Computed values

## the reaction Cu(iPr-amd)* + O* → Cu(CH3CH(CH3)NC(CH3)NC(CH3)CH3)* + OH* on Cu(111), iPr-amd: N,N'-diisopropylacetamidinate
rev-vdW-DF2 results
carbon-hydrogen distance in the activated complex (bond being broken): 1.28 Å
forming H-O bond distance at the TS: 1.32 Å
magnitude of the TS imaginary frequency with the slab atoms held fixed: 1016 cm^-1
net Bader charge of the adsorbate at the transition state: -0.64 e
ZPE correction to E<sub>a</sub>,fwd: -0.17 eV

## near-interface N dangling-bond defect (N bonded to two Si) with additional H in Si<sub>2</sub>N<sub>2</sub>O/Si(001), a-Si<sub>2</sub>N<sub>2</sub>O side of interface 1, d = 0.4 Å
r2SCAN meta-GGA results
remark: one site in one model; one charge is only metastable; a lower structure may be missing; the same calculation in HSE06 missed its lab check
ε(+1/0) − E<sub>VBM</sub>, Si: -0.65 eV

## reaction 1/4 Ni2Si(s) + SiHCl3(g) → 1/2 NiSi(s) + 3/4 SiCl4(g) + 1/2 H2(g)
r²SCAN+rVV10//rev-vdW-DF2 results
remark: not checked against measurements
E<sub>elec</sub>(products) − E<sub>elec</sub>(reactants): -0.08 eV
reaction Gibbs energy at 200 °C with all gaseous species at partial pressures of 1 bar: -0.15 eV
reaction Gibbs energy at 300 °C with all gaseous species at partial pressures of 1 bar: -0.16 eV
reaction Gibbs energy at 400 °C with all gaseous species at partial pressures of 1 bar: -0.17 eV

## polar Pca2₁ phase of ZrO<sub>2</sub> with 3.12 cat.% Ba and compensating vacancies on 1.56% of O sites, 0% biaxial strain relative to the polar phase's (111) plane, lowest-energy orientation for this phase, one Zr<sub>31</sub>BaO<sub>63</sub> SQS cell
DFT-LDA results
remark: not checked against measurements
energy referenced to the polar Pca21 film: 0.0 meV per formula unit

## transition state in the aqueous cleavage of the Si-C bond of Si(OH)3-CH2CH2SiH3 (a cluster model of SiC or SiCO) by water, 3 further explicit waters, in pure water, direct path with no adduct; at this point: Si-O forms, Si-C breaks and 4 H transfers
B3LYP-D4/C-PCM results
Si-C bond distance (bond to the leaving group): 2.211 Å
absolute value of the imaginary frequency: 1287 cm^-1
forming Si–O bond distance: 1.759 Å
forming bond–leaving group bond angle: 175 deg

## freestanding (100)-oriented Hf<sub>0.5</sub>Zr<sub>0.5</sub>O<sub>2</sub> thin film 6 cation layers thick, cut from the ferroelectric orthorhombic Pca2_1 phase, [001] polar axis, Hf and Zr on alternating atomic planes, NH<sub>3</sub> adsorbed on both surfaces at 1 per 26 Å² each
r²SCAN+rVV10 results
remark: not checked against measurements
average M–(μ_2-OH) bond length at the P+ surface: 2.15 Å
avg. Bader partial charge of OH (bound to 2 cations, positive polar surface): -0.70 e

## reaction cyclo[C(CH2CH3)(O)CHCHCHCHCH]* → PhEt* + O* on Mo(110), PhEt: ethylbenzene
rev-vdW-DF2 results
remark: this method missed its lab check
activation barrier relative to the adsorbed reactant: 0.11 eV

## antiparallel bilayer of ZrS2 on H-MoTe2 midway between AbA BaC and AbA CbA stacking, stacking listed bottom to top, anions in uppercase, layers strained to a common in-plane lattice constant
r²SCAN+rVV10 results
remark: not checked against measurements; rough, as the gap is nearly or fully closed
stacking energy relative to AbA BaC: 7.99 meV per unit cell
interlayer distance between facing atomic planes: 3.373 Å
out-of-plane potential difference (top minus bottom, in vacuum): -278.4 mV

## amorphous InGaZnO<sub>4</sub> cooled from the melt at 270 K/ps, Ga atom (neighbours O at 1.80, 1.81 and 1.84 Å; H at 1.70 Å; nearest metal Zn at 3.02 Å; 1.7 Å from the defect) at an O vacancy holding one H (charge -1; as H on metal; the missing O was bonded to 1 In, 1 Ga and 2 Zn; nearest metals Ga at 1.9 Å, Zn at 2.1 Å, In at 2.3 Å, Ga at 2.4 Å and Zn at 2.5 Å)
LAK on r²SCAN geometries results
remark: such values missed their lab check; a learned potential made the glass; metals trap two of the electrons, and in HSE06 such forms are almost never as stable as charge +1
⁷¹Ga quadrupolar coupling constant C_Q: 15.3 MHz
quadrupole asymmetry parameter η: 0.86

## Cu adatom on Al/Cu-terminated D513 Cu2Al3(10-10), bulk-truncated surface, most stable termination
RPBE + transition-state theory with r²SCAN vibrations results
remark: the same calculation in r2SCAN missed its lab check on pure metals' adatoms; its lowest form is Cu on Al's site plus Al adatom; a lower form of the defect may exist; this ideal face wouldn't be stable in equilibrium
log10 D<sub>defect</sub> (cm²/s) at 300 °C, ∥ [010]: -8.0
log10 of the surface-layer thickness–diffusivity product for mass transport (δD, cm^3 s^-1), 100 °C, along [010], at exact stoichiometry: -23.9
log10 of the surface-layer thickness–diffusivity product for mass transport (δD, cm^3 s^-1), 300 °C, along [010], at exact stoichiometry: -18.9
log10 of the surface-layer thickness–diffusivity product for mass transport (δD, cm^3 s^-1), 400 °C, along [010], at exact stoichiometry: -17.6

## unmodified TiN (100) surface, ordered monolayer of the thiol C12H10S (R-SH → RS* + ½ H2, R = biphenyl-4-yl), 4.48 × 10¹⁴ molecules/cm², 2 per cell
rev-vdW-DF2 results
remark: this kind of calculation missed its lab check; such tilts were far too large
mean polar angle of the tail axes w.r.t. the surface normal: 31 deg

## parallel bilayer InSe with AbbA BccB stacking, anion sites in capitals, lowest plane first, at a biaxial strain of -2%
r²SCAN+rVV10 results
remark: not checked against measurements
valence-band maximum (VBM) energy referenced to the upper vacuum level, at a fraction 0.19 of the path from Γ to K: -6.073 eV
fraction of the VBM probability density in layer 1 from the bottom: 50 %
fraction of the VBM probability density in layer 2 from the bottom: 50 %
CBM energy at the Γ point referenced to the top-surface vacuum level: -4.181 eV
projected weight of the lowest-energy conduction band state on layer 1 from the bottom: 49 %
projected weight of the lowest-energy conduction band state on layer 2 from the bottom: 51 %

## amorphous Al<sub>2</sub>O<sub>3</sub> surface bearing 7.2 OH groups per nm², SiHCl3 adsorbed, 1.11 nm² slab cell, gas phase at 10 Pa
transition-state theory on ωB97M-V//r²SCAN+rVV10 results
remark: not checked against measurements; includes a surface proton's move; one patch of a glass that a learned potential made; the slab has a lower form
log10(equilibrium coverage) of the molecularly adsorbed species at 250 °C, as a fraction of sites and with reactions neglected: -4.3

## amorphous Si3N4 with 4.3 NH2 and 4.3 NH per nm², reaction N-H* + Ru(tmm)(CO)3 → N-Ru(CO)3(tmm·H)* (Ru(tmm)(CO)3 = tricarbonyl(trimethylenemethane)ruthenium) at a full inhibitor layer of acetylacetone (enol) (bound by Hacac + NH2* → C5H7O2* + NH3; 3.4 per nm²), less one molecule per cell,, 1.16 nm² cell
r²SCAN+rVV10 results
remark: one patch of a glass that a learned potential made; the slab has a lower form
Bader charge of the reacting N atom at the transition state: -1.52 e
Bader charge of the reacting H atom at the transition state: 0.37 e
Bader charge of the reacting Ru atom at the transition state: 0.97 e
Bader charge of the reacting C atom at the transition state: -0.18 e

## pristine tungsten (110) substrate, C atom (bonded to 3 H and C, and to W of the surface; one of 2 alike) of intact adsorbed acetylacetone (enol), coverage = 0.88/nm2
PBEsol ΔSCF on r²SCAN+rVV10 geometries results
remark: not checked against measurements
core-level C 1s binding-energy shift (relative to C bonded to 3 H and C in gaseous Hacac, 1.50 Å from its heavy neighbour, after adding the adsorbate-free surface's work function): -1.00 eV

## reaction Ir(C2H4)2(Cp)* → Ir(cyclo[CCHCHCHCH])(C2H4)2* + H* on Si-terminated IrSi(011) (axes b < a < c)
RPBE//rev-vdW-DF2 results
remark: an adsorbed state has a lower form, perhaps behind a barrier; the reactant is unbound in this method, so this means little
activation barrier relative to the adsorbed reactant: 0.90 eV

## amorphous InZnO_x (In/Zn = 1/1), 12 non-hydroxyl O atoms (those within 4 Å of the defect) at interstitial H (charge -1; as a hydroxyl; nearest metals Zn at 2.5 Å, In at 2.6 Å, In at 2.7 Å, Zn at 2.8 Å and In at 2.8 Å)
r2SCAN meta-GGA results
remark: not checked against measurements; a learned potential made the glass; it may ionize in a larger cell; metals trap two of the electrons, and in HSE06 such forms are almost never as stable as charge +1; includes a lasting rearrangement of the glass; without the cell's charged background, about 0.2 eV higher per unit of positive charge
average initial-state O 1s BE shift vs. the same atoms in the defect-free cell: -0.12 eV

## amorphous GaZnO_x (Ga/Zn = 5/1), Ga atom (neighbours O at 1.84, 1.84 and 1.94 Å; nearest metal Ga at 3.01 Å; 1.75 Å from the defect) with the most spin in its sphere at an O vacancy (charge +1; the missing O was bonded to 3 Ga; nearest metals Ga at 1.8 Å, Ga at 1.9 Å, Ga at 2.9 Å, Zn at 3.7 Å and Ga at 3.7 Å)
LAK on r²SCAN geometries results
remark: not checked against measurements; a learned potential made the glass; the isotropic part lacks core polarization; this form is never the stable one in HSE06
⁶⁹Ga isotropic hyperfine coupling constant: 3172 MHz
⁶⁹Ga hyperfine tensor principal component with the smallest absolute value: 3092 MHz
⁶⁹Ga hyperfine tensor eigenvalue of second-largest magnitude: 3094 MHz
largest-magnitude principal value of the ⁶⁹Ga hyperfine tensor: 3330 MHz

## MoP (molybdenum phosphide) in P-6m2, No. 187, isolated [2-1-10] wire in vacuum, 0.95 nm in diameter,, periodic Mo<sub>8</sub>P<sub>8</sub> cell of 16 atoms, current parallel to the wire, at 300 K
RPBE on rescaled r²SCAN geometries results
remark: not checked against measurements
ballistic conductance G<sub>b</sub>: 5.14 G₀
ballistic conductance per unit cross-sectional area: 0.552 ×10¹⁵ S/m²
Sharvin conductance per unit area relative to the bulk value: 0.913
CRTA conductivity divided by the bulk value at identical τ: 0.434
G↑/(G↑ + G↓) in the ballistic limit (↑ = majority spin): 51 %

## α-cristobalite SiO<sub>2</sub>(101) surface with 2.4 trimethylsiloxy groups/nm² and 2.4 OH/nm², etch step (*O)Si(CH3)3 + FNO(g) → (*O)SiF(CH3)2 + CH3(NO)(g) (FNO replacing CH3), in-plane supercell area: 1.63 nm2
ωB97M-V//r²SCAN+rVV10 with a CCSD(T) cluster correction results
remark: r2SCAN+rVV10 missed its lab check on barriers; a lower path may exist
E(TS) − E(adsorbed state): 1.45 eV
ΔE<sub>TS</sub> (relative to the separated reactants): 1.31 eV
effective activation energy E<sub>a</sub>,eff (largest uphill climb from any state to a later one, desorption included): 1.45 eV

## Cl–Cu pair (neutral atoms, isolated), lowest electronic state found, classical scattering, repulsive part of the potential, vs. center-of-mass energy
scalar-relativistic Hartree-Fock results
remark: not checked against measurements
σ<sub>MT</sub>(E = 100 eV): 3.02 Å²
σ<sub>MT</sub>(E = 300 eV): 1.80 Å²
σ<sub>MT</sub>(E = 1000 eV): 0.963 Å²
σ<sub>MT</sub>(E = 3000 eV): 0.459 Å²

## amorphous 5:1:3 indium-gallium-zinc oxide, O atom (bonded to 1 Ga and 3 Zn at 1.88 to 2.04 Å), sample 2, generated by quenching, no defect introduced
r2SCAN meta-GGA results
remark: such values missed their lab check; a learned potential made the glass
oxygen-17 quadrupolar coupling C_Q: -1.59 MHz
quadrupole asymmetry parameter η: 0.69

## regular Hf-O bond near the interface of HfO2 on Si(001), 1.7 Å into the amorphous HfO2 from interface 1, the upper (001) face of Si against HfO2, total charge 0, reaction: among the atoms of Hf-O + H2, a step that breaks Si-O and H-H and forms Si-H, O-Hf and O-H
r2SCAN meta-GGA results
remark: one path at one site in one model; an end point may not be fully relaxed; not checked against measurements
final-state energy, E<sub>FS</sub>, with the bare neutral site and H<sub>2</sub> in the gas phase as the energy zero: 1.65 eV

## gaseous Li(O2CH), name: (formato)lithium
B2GP-PLYP-D3(BJ)//ωB97X-D3(BJ) results
remark: not checked against measurements; more diffuse functions might bind the anion more
adiabatic electron affinity (AEA): 0.19 eV
VDE of the anion: 0.22 eV